low-density a-InGaZnO₄ (ρ = 5.53 g/cm³), H atom (neighbours Zn at 1.69 Å (which has 3 O), In at 2.21 Å (5 O); nearest O at 2.69 and 2.71 Å) at an O vacancy holding one H (charge 0; as H on metal; the missing O was bonded to 1 In, 1 Ga and 1 Zn; nearest metals Zn at 1.8 Å, In at 2.4 Å, Ga at 2.8 Å, In at 3.2 Å and Zn at 3.4 Å); LAK on r2SCAN geometries (remark: not checked against measurements; a learned potential made the glass; it may ionize in a larger cell; this form is never the stable one in HSE06); isotropic ¹H hyperfine coupling 31.5 MHz; principal ¹H hyperfine value (smallest in size) 29.7 MHz; principal ¹H hyperfine value (middle in size) 30.2 MHz; principal ¹H hyperfine value (largest in size) 34.7 MHz